First-principles data

crystal & system & method & remark & mean nearest-neighbor distance of Cd [Å] & shortest nearest-neighbor distance of Cd [Å] & longest nearest-neighbor distance of Cd [Å] & displacement of Cd from the lattice site [Å] & magnetic moment per dopant [μB] & mean nearest-neighbor distance of the replaced atom in the undoped host [Å] \\
\hline
γ-InSe (R3m) with 6.25 % of the In atoms substituted by Cd, i.e. 1.1×10²¹ Cd per cm³ & bulk layered crystal, periodic array of neutral dopants, site beside 3 Se and 1 In (in its layer's lower half, along z), at the undoped r2SCAN+rVV10 lattice, site symmetry 3m & r²SCAN+rVV10 & not checked against measurements; another form is close in energy, and other methods may prefer it & 2.670 & 2.636 & 2.772 & 0.03 & 0.36 & 2.680 \\